[PBEsol] ordered In₀.₂₅Ga₀.₂₅Al₀.₅P (Cm, #8), -3% (001) biaxial strain: longest distance from Ga to its first shell of neighbours = 2.378 Å, strain normal to the (001) plane = 2.611 %
[PBE] InGaN2 (P3m1), +0.5% uniaxial strain along [0001]: volume = 13.9 Å³/atom